## YLiO2 in P6_3/mmc
MACE-MPA-0 (machine-learned potential) results
remark: without LO-TO splitting
highest-frequency Γ mode without LO–TO splitting: 859 cm-1

## CoCu7 in P-6m2
PET-OMat-S (machine-learned potential) results
formation enthalpy: 0.27 eV per atom

## Ti6Al2O in P-3m1, P = 9 GPa
LAK results
reflectance R at λ = 589 nm: 52.97 %
n(589 nm): 3.158
Im(ñ) at 589 nm: 3.093
n(193 nm): 1.405
Im(ñ) at 193 nm: 1.854

## CoTeBr in P3m1
rev-vdW-DF2 results
bulk modulus B_0: 33 GPa

## wurtzite LiBr in P6_3mc, P = 4.5 GPa
DFT-LDA results
static k value: 4.2
expt.: LiBr (Fm-3m) at ambient pressure: static permittivity 13.2 (single crystal, 293 K, at 1 kHz)

## VMnFeGa in F-43m, uniaxial strain ε = +1.2% along [111]
r2SCAN meta-GGA results
remark: doubtful
N(E) within ~0.2 eV of E_F: 0.729 states/eV per atom
average band velocity magnitude at E_F: 2.362 10⁵ m/s
spin polarisation in the vicinity of the Fermi level: -25.48 %
highest spin moment of any atom: 3.529 Bohr magnetons
orbital magnetic moment of the most magnetic element: 0.015 Bohr magnetons
strain-induced change in total energy: 1.366 meV atom⁻¹

## HgZn2SeTe2 in P3m1
HSE06 hybrid DFT results
calculated direct band gap: 0.645 eV

## Sc2InO in R-3m
HSE06 hybrid DFT results
remark: without LO-TO splitting
highest-frequency Γ mode without LO–TO splitting: 427 cm-1

## Ga2TeSe, sheet
evGW0@r2SCAN results
calculated direct band gap: 3.002 eV

## Cs3SF in Pm-3m, at the lattice parameters of Rb3SF
evGW@r2SCAN results
calculated band gap: 5.03 eV

## Sc4RhCo3 in P4/mmm
WC results
remark: doubtful: it includes the strain energy of another functional's geometry
formation enthalpy: -0.54 eV per atom

## InTi4NiSe8 in F-43m
PBEsol+DMFT results
largest paramagnetic-state d-shell local moment at long times: 0.387 Bohr magnetons
largest equal-time local magnetic moment of any d shell: 1.573 Bohr magnetons
mass enhancement m*/m: 1.465